Computed values

r2SCAN+rVV10 run on α-cristobalite SiO2(101) with 4.9 single silanols per nm², band of the O-C stretch of CH3 bonded to O (the higher in wavenumber of 2 such; 2 modes per cell) at the reacting site after the step Hf-O-H* + Ti(OMe)4 → Hf-O-Ti(OMe)3* + MeOH (earlier: HfCl4 binds at O-H and loses Cl as HCl, then H2O replaces the grafted group's Cl with OH, releasing HCl (three times)), 1.6 nm² cell (remark: such values missed their lab check in r2SCAN+rVV10; the product may have lower forms) finished: harmonic wavenumber (intensity-weighted mean) = 1159 cm-1, harmonic wavenumber with D in place of H = 1157 cm-1